First-principles data

r2SCAN+rVV10 gives the reaction [CH3S]* + HfCl4 → Cl* + [CH3S]HfCl3 at a full inhibitor layer of methanethiol (bound by MeSH + OH* → CH3S* + H2O; 3.3 per nm²) on a-HfO<sub>2</sub> with a surface OH coverage of 6.7 per nm² (cell footprint 1.19 nm²) (remark: not checked against measurements; one patch of a glass that a learned potential made) a reaction energy (from the separated reactants to the separated products) of 0.05 eV.